[r2SCAN+rVV10] MgCuVO4 (Cmcm), Cl substituting for O (4-fold site), 1 in 16: substitution energy = 2.7 eV
[HSE] ordered In0.6Ga0.4P0.4As0.6 (Cm), P-site Se (Se_{P}) (next to 2 Ga and 2 In), 1 in 6 (remark: doubtful: it includes the strain energy of another functional's geometry): substitution energy = 0.4 eV
[HSE] Ca2Ni3GaSi4 (P-4m2), Ca-site Hf (Hf_{Ca}), 1 in 8: substitution energy = -0.6 eV
[mBEEF] ScZrTe (P4/nmm), Sc-site In (In_{Sc}), 1 in 8 (remark: doubtful: it includes the strain energy of another functional's geometry): substitution energy = 2.4 eV
[GGA-PBEsol] NaLiH2S2 (C2), As substituting for S, 1 in 8: substitution energy = 2.9 eV
[N12] C15 NbCr2, Cr-site Re (Re_{Cr}), 1 in 16: substitution energy = -0.2 eV
[PET-OMat-S (machine-learned potential)] A15 tungsten, substitutional Pt dopant (Pt_{W}) (12-fold site), 1 in 32: substitution energy = -0.5 eV
[GGA-PBEsol] ordered Mg0.2Zn0.8Sc (P4/mmm), Sc-site Ti (Ti_{Sc}) (site 3 of 3), 1 in 20: substitution energy = 0.7 eV